Relaxed structures from a DFT study of Al(CH3CH(CH2)CH3)Cl2 adsorbed on Al-terminated Ni2Al3(10-11)

They can include metastable forms and reference structures, such as a clean host or a free molecule. Learned potentials proposed many of the starting structures, and made any amorphous part.

A slab (Al61C4Cl2H9Ni30), relaxed in rev-vdW-DF2 with the first 50 atoms held:
106
Lattice="11.7163 0 0 -5.5533 10.3166 0 0 0 27.5" pbc="T T F"
Al 5.361 1.13 6
Al 1.908 3.193 6
Al -1.546 5.256 6
Al 6.716 7.32 6
Al 3.262 9.383 6
Al 2.685 0.572 6.107
Al 8.154 1.882 6.054
Al -0.769 2.635 6.107
Al 4.7 3.946 6.054
Al 7.493 4.698 6.107
Al 1.246 6.009 6.054
Al 4.039 6.762 6.107
Al -2.208 8.072 6.054
Al 0.585 8.825 6.107
Al 6.055 10.136 6.054
Ni 9.837 0.777 7.418
Ni 6.383 2.841 7.418
Ni 2.929 4.904 7.418
Ni -0.524 6.967 7.418
Ni -3.978 9.031 7.418
Ni 7.162 0.221 7.528
Ni 3.708 2.284 7.528
Ni 0.254 4.348 7.528
Ni -3.2 6.411 7.528
Ni 5.063 8.474 7.528
Al 2.598 0.427 8.839
Al -0.856 2.49 8.839
Al 7.407 4.553 8.839
Al 3.953 6.617 8.839
Al 0.499 8.68 8.839
Al 5.391 1.179 8.892
Al 8.184 1.932 8.946
Al 1.937 3.243 8.892
Al 4.73 3.995 8.946
Al -1.517 5.306 8.892
Al 1.276 6.059 8.946
Al 6.746 7.369 8.892
Al -2.178 8.122 8.946
Al 3.292 9.433 8.892
Al 6.085 10.185 8.946
Ni 7.074 0.074 10.257
Ni 3.62 2.138 10.257
Ni 0.166 4.201 10.257
Ni -3.287 6.264 10.257
Ni 4.975 8.328 10.257
Ni 0.945 1.582 10.366
Ni 9.207 3.645 10.366
Ni 5.753 5.708 10.366
Ni 2.299 7.771 10.366
Ni -1.155 9.835 10.366
Al 8.104 1.8 11.637
Al 4.641 3.876 11.643
Al 6.022 10.05 11.643
Al 2.612 0.444 11.714
Al -0.835 2.522 11.716
Al 7.424 4.586 11.715
Al -1.486 5.357 11.735
Al 1.18 5.922 11.686
Al 3.961 6.637 11.713
Al -2.253 7.973 11.685
Al 3.335 9.475 11.747
Al 5.407 1.236 11.752
Al 1.968 3.286 11.766
Al 6.768 7.417 11.767
Al 0.524 8.721 11.756
Ni 0.833 1.402 13.194
Ni 9.088 3.446 13.19
Ni 5.648 5.524 13.193
Ni 2.199 7.597 13.19
Ni -1.262 9.664 13.188
Ni 9.912 0.864 13.254
Ni 6.424 2.947 13.254
Ni 2.941 5.016 13.306
Ni -0.475 7.051 13.272
Ni -3.886 9.094 13.305
Al 5.348 1.128 14.436
Al 7.97 1.576 14.392
Al 4.505 3.675 14.408
Al -1.55 5.249 14.386
Al 3.266 9.372 14.425
Al 5.908 9.836 14.409
Al 2.728 0.675 14.455
Al -0.753 2.696 14.482
Al 1.827 3.229 14.454
Al 7.54 4.743 14.48
Al 4.11 6.849 14.454
Al 6.783 7.267 14.456
Al 1.129 5.896 14.638
Al -2.253 7.914 14.636
Al 0.618 8.883 14.573
Cl 1.144 6.155 17.003
Cl -2.036 8.046 17.009
Al 0.306 8.377 17.047
H 7.361 0.732 17.255
H 3.154 8.844 17.51
C 7.475 0.877 18.345
H 8.393 1.463 18.51
C 3.203 9.041 18.598
H 6.619 1.478 18.69
H 4.142 9.586 18.786
C 0.679 9.047 18.876
H 3.265 8.065 19.104
C 1.984 9.842 19.061
H -0.184 9.663 19.189
H 0.677 8.164 19.541
H 2.114 10.048 20.142

A slab (Al61C4Cl2H9Ni30), relaxed in rev-vdW-DF2 with the first 50 atoms held:
106
Lattice="11.7163 0 0 -5.5533 10.3166 0 0 0 27.5" pbc="T T F"
Al 5.361 1.13 6
Al 1.908 3.193 6
Al -1.546 5.256 6
Al 6.716 7.32 6
Al 3.262 9.383 6
Al 2.685 0.572 6.107
Al 8.154 1.882 6.054
Al -0.769 2.635 6.107
Al 4.7 3.946 6.054
Al 7.493 4.698 6.107
Al 1.246 6.009 6.054
Al 4.039 6.762 6.107
Al -2.208 8.072 6.054
Al 0.585 8.825 6.107
Al 6.055 10.136 6.054
Ni 9.837 0.777 7.418
Ni 6.383 2.841 7.418
Ni 2.929 4.904 7.418
Ni -0.524 6.967 7.418
Ni -3.978 9.031 7.418
Ni 7.162 0.221 7.528
Ni 3.708 2.284 7.528
Ni 0.254 4.348 7.528
Ni -3.2 6.411 7.528
Ni 5.063 8.474 7.528
Al 2.598 0.427 8.839
Al -0.856 2.49 8.839
Al 7.407 4.553 8.839
Al 3.953 6.617 8.839
Al 0.499 8.68 8.839
Al 5.391 1.179 8.892
Al 8.184 1.932 8.946
Al 1.937 3.243 8.892
Al 4.73 3.995 8.946
Al -1.517 5.306 8.892
Al 1.276 6.059 8.946
Al 6.746 7.369 8.892
Al -2.178 8.122 8.946
Al 3.292 9.433 8.892
Al 6.085 10.185 8.946
Ni 7.074 0.074 10.257
Ni 3.62 2.138 10.257
Ni 0.166 4.201 10.257
Ni -3.287 6.264 10.257
Ni 4.975 8.328 10.257
Ni 0.945 1.582 10.366
Ni 9.207 3.645 10.366
Ni 5.753 5.708 10.366
Ni 2.299 7.771 10.366
Ni -1.155 9.835 10.366
Al 8.114 1.798 11.631
Al 4.649 3.864 11.641
Al 1.199 5.926 11.637
Al -2.263 7.997 11.633
Al 6.003 10.05 11.628
Al 2.619 0.459 11.733
Al -0.838 2.523 11.733
Al 7.426 4.569 11.709
Al 3.963 6.633 11.709
Al 0.503 8.705 11.71
Al 5.431 1.219 11.755
Al 1.962 3.284 11.786
Al -1.501 5.36 11.754
Al 6.767 7.402 11.766
Al 3.311 9.467 11.765
Ni 9.871 0.843 13.234
Ni 0.831 1.39 13.198
Ni 6.434 2.929 13.241
Ni 9.104 3.426 13.238
Ni 2.981 4.989 13.247
Ni 5.653 5.521 13.2
Ni -0.472 7.055 13.241
Ni 2.181 7.594 13.201
Ni -3.937 9.091 13.237
Ni -1.299 9.642 13.241
Al 5.272 1.153 14.435
Al 7.943 1.559 14.388
Al 4.544 3.693 14.425
Al -1.487 5.189 14.433
Al 1.094 5.747 14.414
Al -2.391 7.734 14.391
Al 5.883 9.849 14.383
Al 1.906 3.191 14.516
Al 7.561 4.771 14.457
Al 4.063 6.801 14.466
Al 6.691 7.299 14.472
Al 0.617 8.92 14.458
Al 3.255 9.351 14.472
Al 2.629 0.54 14.582
Al -0.77 2.574 14.579
Cl 2.261 0.323 16.934
Cl -0.799 2.135 16.919
Al 1.539 2.58 16.968
H 2.956 5.257 17.053
H 0.393 5.226 17.446
C 3.075 5.459 18.135
H 3.086 6.552 18.27
H 4.06 5.067 18.436
C 0.589 5.398 18.522
H 0.558 6.486 18.691
C 1.958 3.273 18.778
C 1.941 4.805 18.928
H 2.949 2.876 19.066
H -0.241 4.939 19.081
H 1.231 2.814 19.474
H 2.103 5.052 19.996

A slab (Al61C4Cl2H9Ni30), relaxed in rev-vdW-DF2 with the first 50 atoms held:
106
Lattice="11.7163 0 0 -5.5533 10.3166 0 0 0 27.5" pbc="T T F"
Al 5.361 1.13 6
Al 1.908 3.193 6
Al -1.546 5.256 6
Al 6.716 7.32 6
Al 3.262 9.383 6
Al 2.685 0.572 6.107
Al 8.154 1.882 6.054
Al -0.769 2.635 6.107
Al 4.7 3.946 6.054
Al 7.493 4.698 6.107
Al 1.246 6.009 6.054
Al 4.039 6.762 6.107
Al -2.208 8.072 6.054
Al 0.585 8.825 6.107
Al 6.055 10.136 6.054
Ni 9.837 0.777 7.418
Ni 6.383 2.841 7.418
Ni 2.929 4.904 7.418
Ni -0.524 6.967 7.418
Ni -3.978 9.031 7.418
Ni 7.162 0.221 7.528
Ni 3.708 2.284 7.528
Ni 0.254 4.348 7.528
Ni -3.2 6.411 7.528
Ni 5.063 8.474 7.528
Al 2.598 0.427 8.839
Al -0.856 2.49 8.839
Al 7.407 4.553 8.839
Al 3.953 6.617 8.839
Al 0.499 8.68 8.839
Al 5.391 1.179 8.892
Al 8.184 1.932 8.946
Al 1.937 3.243 8.892
Al 4.73 3.995 8.946
Al -1.517 5.306 8.892
Al 1.276 6.059 8.946
Al 6.746 7.369 8.892
Al -2.178 8.122 8.946
Al 3.292 9.433 8.892
Al 6.085 10.185 8.946
Ni 7.074 0.074 10.257
Ni 3.62 2.138 10.257
Ni 0.166 4.201 10.257
Ni -3.287 6.264 10.257
Ni 4.975 8.328 10.257
Ni 0.945 1.582 10.366
Ni 9.207 3.645 10.366
Ni 5.753 5.708 10.366
Ni 2.299 7.771 10.366
Ni -1.155 9.835 10.366
Al 4.668 3.86 11.643
Al 1.195 5.926 11.639
Al -2.267 8.002 11.642
Al 2.607 0.446 11.712
Al 8.107 1.783 11.685
Al 1.98 3.286 11.746
Al 7.421 4.571 11.714
Al 3.973 6.648 11.716
Al 0.517 8.713 11.715
Al 3.321 9.483 11.735
Al 5.989 10.047 11.685
Al 5.414 1.226 11.768
Al -0.832 2.529 11.752
Al -1.501 5.362 11.754
Al 6.777 7.412 11.766
Ni 0.847 1.406 13.186
Ni 9.1 3.475 13.185
Ni 5.641 5.528 13.196
Ni 2.18 7.572 13.19
Ni -1.259 9.65 13.193
Ni 9.885 0.857 13.267
Ni 6.477 2.904 13.306
Ni 3.003 4.99 13.255
Ni -0.484 7.073 13.254
Ni -3.967 9.142 13.306
Al 1.91 3.182 14.426
Al 4.553 3.644 14.409
Al -1.557 5.253 14.443
Al 1.064 5.706 14.401
Al -2.403 7.799 14.406
Al 3.258 9.375 14.386
Al 2.758 0.659 14.452
Al 5.43 1.076 14.457
Al 7.538 4.802 14.456
Al 4.055 6.822 14.483
Al 6.635 7.356 14.455
Al 0.632 8.869 14.481
Al 8.111 1.725 14.636
Al -0.737 2.688 14.557
Al 5.937 10.024 14.637
Cl 8.329 1.855 17.016
Al -1.052 2.176 17.018
Cl 5.942 10.279 17.013
H 1.83 2.368 17.44
H 0.668 4.552 17.788
H 2.88 3.497 18.325
C 1.937 2.929 18.385
C 0.742 3.849 18.644
C -0.573 3.049 18.722
H -1.409 3.725 18.985
H 2.039 2.187 19.195
H -0.511 2.307 19.541
H 1.896 5.278 19.835
C 0.971 4.684 19.907
H 0.134 5.376 20.083
H 1.056 4.03 20.79

A slab (Al61C4Cl2H9Ni30), relaxed in rev-vdW-DF2 with the first 50 atoms held:
106
Lattice="11.7163 0 0 -5.5533 10.3166 0 0 0 27.5" pbc="T T F"
Al 5.361 1.13 6
Al 1.908 3.193 6
Al -1.546 5.256 6
Al 6.716 7.32 6
Al 3.262 9.383 6
Al 2.685 0.572 6.107
Al 8.154 1.882 6.054
Al -0.769 2.635 6.107
Al 4.7 3.946 6.054
Al 7.493 4.698 6.107
Al 1.246 6.009 6.054
Al 4.039 6.762 6.107
Al -2.208 8.072 6.054
Al 0.585 8.825 6.107
Al 6.055 10.136 6.054
Ni 9.837 0.777 7.418
Ni 6.383 2.841 7.418
Ni 2.929 4.904 7.418
Ni -0.524 6.967 7.418
Ni -3.978 9.031 7.418
Ni 7.162 0.221 7.528
Ni 3.708 2.284 7.528
Ni 0.254 4.348 7.528
Ni -3.2 6.411 7.528
Ni 5.063 8.474 7.528
Al 2.598 0.427 8.839
Al -0.856 2.49 8.839
Al 7.407 4.553 8.839
Al 3.953 6.617 8.839
Al 0.499 8.68 8.839
Al 5.391 1.179 8.892
Al 8.184 1.932 8.946
Al 1.937 3.243 8.892
Al 4.73 3.995 8.946
Al -1.517 5.306 8.892
Al 1.276 6.059 8.946
Al 6.746 7.369 8.892
Al -2.178 8.122 8.946
Al 3.292 9.433 8.892
Al 6.085 10.185 8.946
Ni 7.074 0.074 10.257
Ni 3.62 2.138 10.257
Ni 0.166 4.201 10.257
Ni -3.287 6.264 10.257
Ni 4.975 8.328 10.257
Ni 0.945 1.582 10.366
Ni 9.207 3.645 10.366
Ni 5.753 5.708 10.366
Ni 2.299 7.771 10.366
Ni -1.155 9.835 10.366
Al 8.114 1.798 11.632
Al 4.65 3.865 11.637
Al 1.199 5.925 11.64
Al -2.262 7.997 11.631
Al 6.004 10.05 11.628
Al 2.619 0.459 11.733
Al -0.838 2.523 11.733
Al 7.427 4.569 11.71
Al 3.963 6.633 11.709
Al 0.503 8.704 11.709
Al 5.432 1.219 11.754
Al 1.962 3.284 11.787
Al -1.501 5.36 11.755
Al 6.767 7.402 11.766
Al 3.311 9.467 11.765
Ni 9.871 0.843 13.236
Ni 0.83 1.391 13.198
Ni 6.436 2.929 13.241
Ni 9.106 3.427 13.24
Ni 2.98 4.99 13.247
Ni 5.652 5.52 13.202
Ni -0.47 7.054 13.241
Ni 2.182 7.595 13.2
Ni -3.936 9.092 13.235
Ni -1.298 9.64 13.238
Al 5.275 1.15 14.433
Al 7.944 1.56 14.391
Al 4.541 3.686 14.414
Al -1.483 5.188 14.436
Al 1.098 5.753 14.425
Al -2.392 7.733 14.389
Al 5.884 9.849 14.383
Al 1.904 3.192 14.517
Al 7.562 4.771 14.458
Al 4.063 6.801 14.466
Al 6.691 7.299 14.472
Al 0.617 8.919 14.457
Al 3.255 9.351 14.472
Al 2.633 0.543 14.58
Al -0.771 2.571 14.582
Cl 2.267 0.317 16.922
Cl -0.79 2.136 16.932
Al 1.537 2.581 16.97
H 3.135 5.15 17.051
H 4.399 2.918 17.435
C 3.25 5.354 18.133
H 4.186 5.919 18.267
H 2.413 6.002 18.438
C 4.458 3.177 18.51
H 5.413 3.702 18.669
C 1.935 3.283 18.781
C 3.266 4.043 18.925
H 4.488 2.23 19.071
H 1.093 3.936 19.077
H 1.912 2.421 19.472
H 3.402 4.307 19.992

A slab (Al61C4Cl2H9Ni30), relaxed in rev-vdW-DF2 with the first 50 atoms held:
106
Lattice="11.7163 0 0 -5.5533 10.3166 0 0 0 27.5" pbc="T T F"
Al 5.361 1.13 6
Al 1.908 3.193 6
Al -1.546 5.256 6
Al 6.716 7.32 6
Al 3.262 9.383 6
Al 2.685 0.572 6.107
Al 8.154 1.882 6.054
Al -0.769 2.635 6.107
Al 4.7 3.946 6.054
Al 7.493 4.698 6.107
Al 1.246 6.009 6.054
Al 4.039 6.762 6.107
Al -2.208 8.072 6.054
Al 0.585 8.825 6.107
Al 6.055 10.136 6.054
Ni 9.837 0.777 7.418
Ni 6.383 2.841 7.418
Ni 2.929 4.904 7.418
Ni -0.524 6.967 7.418
Ni -3.978 9.031 7.418
Ni 7.162 0.221 7.528
Ni 3.708 2.284 7.528
Ni 0.254 4.348 7.528
Ni -3.2 6.411 7.528
Ni 5.063 8.474 7.528
Al 2.598 0.427 8.839
Al -0.856 2.49 8.839
Al 7.407 4.553 8.839
Al 3.953 6.617 8.839
Al 0.499 8.68 8.839
Al 5.391 1.179 8.892
Al 8.184 1.932 8.946
Al 1.937 3.243 8.892
Al 4.73 3.995 8.946
Al -1.517 5.306 8.892
Al 1.276 6.059 8.946
Al 6.746 7.369 8.892
Al -2.178 8.122 8.946
Al 3.292 9.433 8.892
Al 6.085 10.185 8.946
Ni 7.074 0.074 10.257
Ni 3.62 2.138 10.257
Ni 0.166 4.201 10.257
Ni -3.287 6.264 10.257
Ni 4.975 8.328 10.257
Ni 0.945 1.582 10.366
Ni 9.207 3.645 10.366
Ni 5.753 5.708 10.366
Ni 2.299 7.771 10.366
Ni -1.155 9.835 10.366
Al 8.106 1.799 11.637
Al 4.64 3.876 11.643
Al 6.022 10.05 11.643
Al 2.613 0.443 11.713
Al 5.408 1.237 11.747
Al -0.835 2.521 11.715
Al 7.425 4.587 11.716
Al -1.486 5.357 11.735
Al 1.18 5.922 11.685
Al 3.961 6.637 11.714
Al -2.253 7.973 11.686
Al 1.968 3.285 11.767
Al 6.769 7.417 11.766
Al 0.524 8.721 11.757
Al 3.334 9.473 11.751
Ni 0.833 1.402 13.193
Ni 9.088 3.445 13.19
Ni 5.648 5.524 13.194
Ni 2.2 7.596 13.188
Ni -1.261 9.664 13.19
Ni 9.912 0.863 13.254
Ni 6.424 2.947 13.254
Ni 2.941 5.015 13.305
Ni -0.475 7.05 13.272
Ni -3.885 9.094 13.305
Al 5.35 1.128 14.426
Al 7.972 1.575 14.392
Al 4.506 3.674 14.409
Al -1.552 5.25 14.386
Al 3.267 9.37 14.435
Al 5.908 9.836 14.408
Al 2.728 0.675 14.454
Al -0.752 2.698 14.48
Al 1.83 3.227 14.456
Al 7.539 4.741 14.482
Al 4.109 6.848 14.455
Al 6.785 7.266 14.454
Al 1.128 5.893 14.636
Al -2.252 7.916 14.638
Al 0.62 8.88 14.574
Cl 1.14 6.145 17.008
Cl -2.032 8.053 17.003
Al 0.323 8.365 17.047
H 7.552 0.612 17.258
H 4.974 0.791 17.505
C 7.625 0.782 18.349
H 7.723 1.866 18.513
C 5.123 0.928 18.594
H 8.551 0.298 18.697
H 5.175 2.013 18.779
C 0.737 9.007 18.878
C 6.394 0.216 19.062
H 4.227 0.536 19.098
H 1.679 8.525 19.196
H -0.05 8.601 19.541
H 6.514 0.427 20.142
